Simulation summary

Compound, Symmetry, Case, Functional, Remark, Result, experiment
wolframite-type InTaO4, -, -, GGA-PBEsol, -, bulk modulus B_0 181 GPa, bulk modulus 179 GPa (wolframite)
(11-20)-oriented ScHfN2 surface, R-3m, t_film = 7.9 Å, r²SCAN, -, average DOS within approximately ±0.2 eV of the Fermi level 0.447 states/eV per atom, -
TeAsI, P21/m, -, evGW0@r²SCAN, -, calculated lowest direct bandgap 1.473 eV, -
SnAs, -, "(110) slab, t ≈ 12 Å, outermost Sn atoms replaced with Al", WC, doubtful, average DOS within approximately ±0.2 eV of the Fermi level 0.408 states/eV per atom, -
MgGeN2, I-42d, "sulfur replacing nitrogen (S_N), site fraction 1/20", revTPSS, doubtful: it includes the strain energy of another functional's geometry, ΔE_sub 1.9 eV, -
Mg2Hf2Pt4Sb3As, C2, -, PET-OMAD-S (machine-learned potential), -, transverse wave speed c_T in a polycrystalline solid 1.979 km s⁻¹; Debye temperature from elastic constants 241.5 K, -
Sb2Te5, C2/m, -, rVV10, -, volume 37 Å3/atom, -
CsNa2F3, Immm, "Br substituting for F (6-fold site), 1 in 15", HSE06, -, calculated largest gap near E_F 6.412 eV; calculated HOMO-LUMO energy gap ΔE_HL 6.412 eV, -
MnAt2, C2/m, "neutral lithium at an interstitial site (Li_i), At-rich environment, 36 atoms per supercell", optB88-vdW, doubtful: it includes the strain energy of another functional's geometry, ΔE_f -0.7 eV, -
In3Ga4AlN8, R3m, "germanium replacing indium (Ge_In) (site 2 of 3), site fraction 1/9", GGA-PBEsol, -, ΔE_sub -0.6 eV, -
PdRuF6, R-3, "chromium replacing ruthenium (Cr_Ru), site fraction 1/4", r²SCAN, -, spin polarisation near the Fermi level -30.64 %; largest atomic spin magnetic moment 2.254 Bohr magnetons, -
(100)-oriented CaIr2In7 surface, I4/mmm, t_film = 9.1 Å, r²SCAN, -, surface energy γ 0.9 J/m², -
(11-20)-oriented AgIn3 surface, P-6m2, t_film = 4.8 Å, AM05, -, average DOS within approximately ±0.2 eV of the Fermi level 0.478 states/eV per atom, -
Sn2Te3, R-3m, "neutral boron at an interstitial site (B_i), supercell of 35 atoms", r²SCAN, -, average DOS within approximately ±0.4 eV of the Fermi level 0.442 states/eV per atom, -
Nb2Ti3C5, R-3m, "neutral carbon monovacancy (V_C) (site 3 of 3), supercell of 40 atoms", r²SCAN, -, average DOS within approximately ±0.4 eV of the Fermi level 0.288 states/eV per atom, -
(100)-oriented Ga4P3Sb surface, I-42m, t_film = 8.4 Å, rev-vdW-DF2, "doubtful: the cells may differ in a second way, such as a distortion that only some of them made, so their differences needn't come from the stated change", calculated band gap E_g 0.0 eV, -
(110)-oriented Sr2MgAu surface, P4/mmm, t_film = 13.4 Å, r²SCAN, -, work function φ 2.6 eV, -
(010)-oriented InAl2NAs2 surface, Cm, t_film = 3.7 Å, r²SCAN+D3(BJ), -, surface energy γ 0.7 J/m², -
(001)-oriented MnAl2Ge surface, Cmcm, t_film = 7.9 Å, r²SCAN, -, magnetization M 0.2 Bohr magnetons per atom, -
(100)-oriented Sr2HfSnO6 surface, I4/m, t_film = 5.7 Å, GGA-PBEsol, -, ionisation energy 5.4 eV, -
BiSbSe3, Cm, -, N12-SX, -, calculated band gap E_g 0.8 eV, -
(010)-oriented ScZr4In surface, Cmmm, t_film = 7.1 Å, r²SCAN, -, work function φ 3.9 eV, -
(100)-oriented BaAu3Si surface, I4mm, t_film = 4.7 Å, TM, -, average DOS within approximately ±0.2 eV of the Fermi level 0.606 states/eV per atom, -
Y3ScIr4, P4/mmm, "(110) surface, 11.6 Å film", r²SCAN, -, average nearest-neighbor distance ⟨d_NN⟩ 2.818 Å; slab thickness between the outermost nuclei 9.823 Å; minimum atomic pair distance r_min 2.656 Å, -